DFT results

At the r2SCAN+rVV10 level, the (010) surface of Ag2HgSiTe3Se (space group Cm) shows a surface energy γ of 0.4 J/m2.
At the DFT (r2SCAN) level, Ga1 O4 Ru1 (space group P2$_{1}$/c) shows a largest local moment of 1.40 μ_B, a spontaneous magnetization of 0.00 T and an E(lowest non-FM order) − E(FM) of -157 meV per magnetic atom.
According to DFT (r2SCAN), Ga1 Ni1 Zr1 (space group P$\bar{6}$2m) has a shear modulus of 84 GPa and a Young's modulus of 213 GPa.
According to r2SCAN+rVV10, As4 Ga4 Hg1 Se1 (space group R3m) has a net spin moment of 0.0 Bohr magnetons per atom.